A 2D form of HfZrTaS6 in P312, no. 149 (2 layers) was studied in HSE12s, where its work function Φ equals 5.3 eV.
HfNbTi3C5(110) surface in I4mm, no. 107 (8.8 Å film) was studied in DFT-PBEsol, where its work function Φ equals 4.1 eV.
RuB(010) surface in Immm, no. 71 (9.8 Å film) was studied in r2SCAN+SOC, where its work function Φ equals 5.5 eV.
Within DFT-PBEsol, YAsS(010) surface in Pnma, no. 62 (9.4 Å film) (remark: doubtful) is found to have a work function Φ of 4.5 eV.